DFT results

[r2SCAN+U] FeCuYRaO5 (P4mm): atomic volume = 13.3 Å^3/atom
[r2SCAN+rVV10] V2P4S13 (P-1): 3d-projected electron count per V site in the occupied bands = 3.6, vanadium 3d band centre (filled states only, valence band top at zero) = -1.69 eV, 3p-projected electron count per P site in the occupied bands = 2.8, 3p-projected electron count per S site in the occupied bands = 4.5, sulfur 3p band centre (filled states only, valence band top at zero) = -3.23 eV
[DFT-r2SCAN] RhBiP (P21/c): atomic volume = 19.7 Å^3/atom
[r2SCAN+rVV10] PdY7Br12 (R-3): shortest Y–Pd bond length = 2.68 Å, shortest Y–Br bond length = 2.86 Å
[DFT-r2SCAN] SrBaSiO4 (P212121): formation energy relative to the convex hull = 0.0 meV per atom, cohesive energy per atom = 6.13 eV/atom, density ρ = 5.08 g/cc
[DFT-r2SCAN] ScCu5S4 (Immm): hole mass along the a-axis = 0.18 m₀, hole effective mass along the b axis = 1.1 m₀, effective hole mass along the crystallographic c axis = 3.0 m₀
[r2SCAN+U] TaMnSr2O6 (C2/m): valence-band separation Ev1 − Ev2 within the VBM spin channel = 1.45 eV
[DFT-r2SCAN] ScRuH (Pmma): real part of the dielectric function at 633 nm = 5.6, imaginary part of the dielectric function at 633 nm = 21
[DFT-r2SCAN] AlAuPr (Pnma): formation energy = -0.80 eV/atom
[r2SCAN+rVV10] AlIn3Te4 (Pmn21): In 5s contribution to N(EF) in states per eV per In atom = 0.22, In 5p contribution to N(EF) in states per eV per In atom = 0.11, Al 3p contribution to N(EF) in states per eV per Al atom = 0.080, Te 5s contribution to N(EF) in states per eV per Te atom = 0.016, Te 5p contribution to N(EF) in states per eV per Te atom = 0.20
[DFT-HSE06] SrZrF6 (Cmme): calculated lowest direct bandgap = 8.72 eV, calculated Eg^SOC = 8.71 eV
[DFT-r2SCAN] HfZr2Au (P4mm): plasma energy ħω_p = 2.86 eV, root-mean-square Fermi velocity = 3.30 ×10⁵ m/s, ρ0 × λ = 21.6 ×10⁻¹⁶ Ω m², ωp,min = 2.29 eV, max. plasma freq. = 3.11 eV, resistivity × MFP along the best axis = 18.8 ×10⁻¹⁶ Ω m²
[r2SCAN+rVV10] C10H19N2O5P (P-1): mean atoms-in-molecules (AIM) basin volume for C = 8.6 Å3, mean atoms-in-molecules (AIM) basin volume for H = 5.3 Å3, mean atoms-in-molecules (AIM) basin volume for P = 2.9 Å3, mean atoms-in-molecules (AIM) basin volume for O = 16.7 Å3, mean atoms-in-molecules (AIM) basin volume for N = 14.5 Å3
[r2SCAN+rVV10] Sr4LaY3Te8 (R-3m): D(EF) with spin-orbit interaction = 0.43 per eV per atom
[DFT-r2SCAN] CoBaGe3 (I4mm): formation energy = -0.30 eV/atom
[r2SCAN+rVV10] C5H5AgN2O2 (P21/c): B/G = 2.67, longitudinal sound velocity vL = 4.08 km/s, shear sound velocity = 2.04 km/s, mean sound velocity vm = 2.29 km/s, ΘD = 322 K, minimal lattice thermal conductivity (k_min) = 1.0 W/(m K)
[DFT-r2SCAN] SnZnCaSr (F-43m): formation energy = -0.53 eV/atom
[DFT-r2SCAN] Pd3Y (P63/mmc): G = 46.6 GPa, elastic modulus (E) = 125 GPa, negative ratio of transverse to axial strain = 0.35, density ρ = 9.78 g/cc, bulk modulus (K) = 135 GPa, universal anisotropy = 0.12
[r2SCAN+rVV10] Pb2AgCsCl7 (I-4m2): zz component of the Pb electric-field-gradient tensor in its principal axis system = 3.92 ×10²¹ V/m², lead electric field gradient (EFG) asymmetry parameter = 0.90
[DFT-r2SCAN] Co9Nb2Sc (R-3m): Sc 3d contribution to N(EF) in states per eV per Sc atom = 0.65, Nb 4d contribution to N(EF) in states per eV per Nb atom = 0.96, Co 3d contribution to N(EF) in states per eV per Co atom = 0.95
[DFT-r2SCAN] Al2CoHf6 (P-62m): 5d-projected electron count per Hf site in the occupied bands = 3.0, barycentre of the filled part of the Hf 5d band referenced to the Fermi energy = -1.65 eV, 3d-projected electron count per Co site in the occupied bands = 7.9, barycentre of the filled part of the Co 3d band referenced to the Fermi energy = -2.05 eV, 3p-projected electron count per Al site in the occupied bands = 2.4, barycentre of the filled part of the Al 3p band referenced to the Fermi energy = -2.27 eV
[DFT-r2SCAN] GaCr3C2 (P63/mmc): colour parameter L* = 74, color coordinate a* = -2, b* coordinate in CIELAB colour space = 2, CIE 1976 a,b chroma = 3
[r2SCAN shifted to the HSE06 gap] Cr4BiAgO14 (I4): n(0) = 2.29, high-frequency dielectric constant ε∞ = 5.23, 589 nm refractive index = 2.44, birefringence in the long-wavelength limit = 0.013, optical anisotropy Δn (589 nm) = 0.002, Abbe value = 11
[DFT-r2SCAN] Ni4Mg9La11 (Cmmm): calculated Eg = 0.00 eV